First-principles data

Cs4HgP2 [R-3m]
functional: PET-OMAD-S (machine-learned potential)
remark: without LO-TO splitting
maximum zone-center phonon frequency (no LO-TO splitting): 322 1/cm

Be2PN3 [Cmc21]
functional: PET-OMat-S (machine-learned potential)
remark: without LO-TO splitting
maximum zone-center phonon frequency (no LO-TO splitting): 992 1/cm

Al2In3P5 [R3m]
functional: PET-OMat-S (machine-learned potential)
remark: without LO-TO splitting
maximum zone-center phonon frequency (no LO-TO splitting): 433 1/cm

GaIn2MgSn2 [Ibam]
functional: PET-OMat-S (machine-learned potential)
remark: without LO-TO splitting
maximum zone-center phonon frequency (no LO-TO splitting): 214 1/cm